Simulation summary

crystal  symmetry  case  method  remark  result
(001) CuCl$_2$  -  reaction Cu(HCOO)* + Cl* + HCOOH(g) → Cu(HCOO)2* + HCl(g) at a top Cu atom (originally bonded to 4 Cl), 1.67 nm^2 surface supercell  HSE06-D3(BJ)//r2SCAN+rVV10  not checked against measurements; a lower magnetic state may exist; a state may be metastable  reaction energy of the ligand's uptake 0.61 eV
SiClF(a) → SiCl(a) + F(a) on NiSi(111)-Ni/Si  -  -  harmonic transition-state theory on RPBE//rev-vdW-DF2  the surface itself rearranges  log10 of the forward rate constant in s⁻¹ (200 °C) 6.0; log10 of the forward rate constant in s⁻¹ (300 °C) 7.1; log10 of the forward rate constant in s⁻¹ (400 °C) 7.9; log10 of the backward rate constant in s⁻¹ (300 °C, per site at unit coverages) 0.8
antiparallel bilayer of ZrS2 on H-MoTe2 in AbA CbA stacking  -  stacking listed bottom to top, anions in uppercase, layers strained to a common in-plane lattice constant  HSE06-D3(BJ) on r2SCAN+rVV10 geometries  not checked against measurements  electrostatic potential step (vacuum above minus below) -164.7 mV
gaseous In(allyl)2  -  name: bis(allyl)indium  ωB97X-D3(BJ)  -  Hirshfeld charge on the In atom 0.35 e; Hirshfeld charge on each allyl ligand -0.18 e; Hirshfeld spin population on the In atom 0.59; Hirshfeld spin population on each allyl ligand 0.20
near-interface Si dangling bond with two C and one N back-bonds at nitrided SiO$_2$ on 4H-SiC(11$\bar{2}$0)  -  0.6 Å into the 4H-SiC from interface 1, total charge 0, reaction: Si• + HF → Si-F + H  r2SCAN + harmonic transition-state theory  one path at one site in one model; only H's modes are counted; no tunnelling; not checked against measurements  kinetic isotope effect on the forward rate, hydrogen over deuterium (at 125 °C) 4.9; kinetic isotope effect on the forward rate, hydrogen over deuterium (at 400 °C) 2.7
gas-phase dissociation Se(NH2)(OiPr)⁺ → Se(OiPr)⁺ + NH2  -  -  ωB97M-V//ωB97X-D3(BJ)  not checked against measurements; the ion is at best metastable  dissociation energy at 0 K 3.01 eV
a-InGaZnO$_4$ cooled at a rate of 270 × 10¹² K/s  -  Ga atom (bonded to 4 O; 3.36 Å from the defect) at interstitial H (charge -1; as a hydroxyl; nearest metals Zn at 2.5 Å, In at 2.7 Å, Ga at 2.9 Å, In at 3.0 Å and In at 3.0 Å)  LAK on r2SCAN geometries  such values missed their lab check; a learned potential made the glass; it may ionize in a larger cell; metals trap two of the electrons, and in HSE06 such forms are almost never as stable as charge +1; the sign means little, as η is near 1  quadrupole coupling C_Q of ⁷¹Ga -11.6 MHz
Ru$_2$NbAl  Fm$\bar{3}$m  -  GGA-PBEsol  not checked against measurements; it has a gap in HSE06, so may be no metal  ballistic conductance per area (across the (001) plane) 0.0833 ×10¹⁵ S/m²; ballistic conductance per area (across the (110) plane) 0.0870 ×10¹⁵ S/m²; ballistic conductance per area (across the (111) plane) 0.0883 ×10¹⁵ S/m²; ballistic conductance per area (mean over all planes) 0.0865 ×10¹⁵ S/m²
vacuum-separated ZrO$_2$ (001) slab containing 4 cation planes and constructed from the non-centrosymmetric orthorhombic structure (space group Pca2_1)  -  polar axis c, each side gains 2 H$_2$O for every 27 Å² cell, face names follow the film's polarization when cut  LDA on r2SCAN+rVV10 geometries  not checked against measurements; the film left that phase as it relaxed, and what it became depends on the search; sensitive to the arrangement of H  vacuum level at the polarization's positive face minus that at its negative face -0.02 eV
amorphous In-Ga-Zn oxide (In:Ga:Zn = 1:2:1)  -  O atom (bonded to 2 In, 1 Ga and 1 Zn; to 2 In and 1 Ga without the defect; 3.14 Å from the defect) at interstitial H (charge -1; as H on metal; nearest metals Zn at 1.6 Å, Ga at 1.8 Å, In at 3.1 Å, Ga at 3.2 Å and Ga at 3.2 Å)  HSE06 on r2SCAN geometries  such values missed their lab check; a learned potential made the glass; usually not the lowest form at this charge; the sign means little, as η is near 1  quadrupole coupling C_Q of ¹⁷O -3.50 MHz
B substituting for S in free-standing monolayer 2H-MoS$_2$  -  -  dielectric-dependent range-separated hybrid r2SCAN  -  most stable charge with Fermi level in mid gap -1 e; highest stable charge 1 e; lowest stable charge -1 e
amorphous SiO$_2$ with an orthorhombic Hf$_{0.5}$Zr$_{0.5}$O$_2$(100) overlayer  -  Si atom (bonded to 4 O at 1.61 to 1.74 Å and 1 H at 1.62 Å; bonded to the added H; 0.5 Å into the amorphous SiO2 from the interface) at interstitial H (charge -1; 0.4 Å into the amorphous SiO2 from the interface) in a stack  r2SCAN ΔSCF on HSE06 geometries  atoms' shifts narrowly missed their lab check; one small model of the interface; the alloy is an ordered stand-in; the frozen core made Si's shifts 12% too large in test molecules  core-level Si 2p binding-energy shift (relative to the mean line inside the amorphous SiO2 without the defect) -1.35 eV
Cl occupying the oxygen site in amorphous 4:2:3 In-Ga-Zn oxide  -  for E$_F$ at the conduction band minimum and ½Cl$_2$ and ½O$_2$ reservoirs, at the oxygen site formerly bound to indium at 2.10, 2.11 and 2.18 Å  HSE  a learned potential made the glass; not checked against measurements; one site in one model; may include the glass's own relaxation; includes a lasting rearrangement of the glass  formation energy (charge -1) 3.54 eV
H/Si(111) at 1 ML coverage (one H atop each surface Si)  -  gain peak (mostly the antisymmetric deformation of CH3 bonded to N; the higher in wavenumber of 2 such) in the infrared difference spectrum (after less before, reacting groups only, field normal to the surface, 20 cm-1 line width) of the step Si-H* + Hf(NEtMe)4 → Si-Hf(NEtMe)3* + HNEtMe, supercell cross-section 1.2 nm²  r2SCAN+rVV10  not checked against measurements; this method's intensities are noisy on Si and Ge, and weak ones by twofold or more; the product may have lower forms  infrared intensity gained (per cell, as that of one line of the same height) 16 km/mol
GaN (P63mc) with Be on 6.25% of the Ga sites (2.7×10²¹ cm⁻³)  -  periodic array of neutral dopants, at the undoped r2SCAN lattice  r²SCAN  not checked against measurements  mean linear lattice strain if the cell were freed -0.616 %; lattice strain along c if the cell were freed -0.580 %; lattice strain perpendicular to c if the cell were freed -0.634 %; linear lattice strain per dopant density -2.24 Å³; calculated change in the band gap from the dopants' lattice strain alone 0.122 eV
one Ir atom on a free-standing pristine HfS$_2$ monolayer with the octahedral 1T structure  -  -  HSE06+rVV10 on r2SCAN+rVV10 geometries  not checked against measurements; may not be converged  barrier to pass through the sheet from where it lands 2.32 eV